| Formula | Case | Method | Remark | Result |
|---|---|---|---|---|
| hydroxylated monoclinic HfO2(-111), with 2.3 terminal OH and 2.3 bridging OH per nm², after adding 3.1 HF per nm² | one impact of a neutral 25 eV Ar atom, incident along the surface normal, aim point 0.1 Å from the topmost Hf, trajectory 0.69 Å from F (0.3 Å above the top) and 0.10 Å from Hf (1.6 Å below the top), T = 0 K | r2SCAN molecular dynamics | the total energy wasn't well conserved; one trajectory, not a mean | kinetic energy of the remaining atoms at the end of the simulation (259 fs) 6.49 eV; increase in potential energy at the end of the 259 fs run 10.01 eV; energy transferred to the surrounding solid, modelled by damping, over the full 259 fs trajectory 3.19 eV |
| (0001) surface of β-Si₃N₄ bearing 6.0 NH₂ and 6.0 NH per nm², with 4.0 NH₂ per nm² replaced by Cl | one impact of a neutral 25 eV Ar atom, along the normal, straight-in line passing 1.45 Å from Cl (z = +0.3 Å) and 1.65 Å from H (z = −0.8 Å), z from the top, slab at 0 K | r2SCAN molecular dynamics | one trajectory, not a mean | kinetic energy of the remaining atoms at the end of the simulation (495 fs) 3.26 eV; increase in potential energy at the end of the 495 fs run 3.67 eV; energy transferred to the surrounding solid, modelled by damping, over the full 495 fs trajectory 15.97 eV |